{"compound": "CaYPd4Au2", "space_group": "I4/mmm", "method": "GGA-PBEsol", "magnetic moment [μB/atom]": 0.00}
{"compound": "Sr3Ag2Ge2Te", "space_group": "P6_3/mmc", "method": "r²SCAN", "magnetic moment [μB/atom]": 0.00}
{"compound": "MgAu2O4", "space_group": "I4_1/a", "method": "r²SCAN", "magnetic moment [μB/atom]": 0.00}
{"compound": "Li2In2SiSe4", "space_group": "Ibam", "method": "r²SCAN+rVV10", "magnetic moment [μB/atom]": 0.00}
{"compound": "AgC4N3", "space_group": "P-1", "method": "r²SCAN+D4", "magnetic moment [μB/atom]": 0.00}
{"compound": "CaAl2O(BO3)2", "space_group": "R32", "method": "GGA-PBEsol", "magnetic moment [μB/atom]": 0.00}
{"compound": "LuAgTe2", "space_group": "P2/m", "method": "r²SCAN+rVV10", "magnetic moment [μB/atom]": 0.00}
{"compound": "LiSbP2Se6", "space_group": "Pc", "method": "r²SCANh", "magnetic moment [μB/atom]": 0.00}
{"compound": "NaBa2H2I3", "space_group": "I4/mmm", "method": "r²SCAN", "magnetic moment [μB/atom]": 0.00}
{"compound": "Hf2IrSi2", "space_group": "P4/mbm", "method": "GGA-PBEsol", "magnetic moment [μB/atom]": 0.00}
{"compound": "Li3Pb2", "space_group": "I4/mmm", "method": "r²SCAN", "magnetic moment [μB/atom]": 0.00}
{"compound": "IrICl2", "space_group": "C2/m", "method": "r²SCAN+rVV10", "magnetic moment [μB/atom]": 0.00}
{"compound": "HgNbS2", "space_group": "P-6m2", "method": "r²SCAN+rVV10", "magnetic moment [μB/atom]": 0.00}
{"compound": "Mo2CuBe3", "space_group": "P6_3/mmc", "method": "r²SCAN", "magnetic moment [μB/atom]": 0.00}
{"compound": "AgCdAsO4", "space_group": "Fdd2", "method": "r²SCAN", "magnetic moment [μB/atom]": 0.00}
{"compound": "germanium monotelluride", "space_group": "P6_3mc", "method": "optB86b-vdW", "magnetic moment [μB/atom]": 0.00}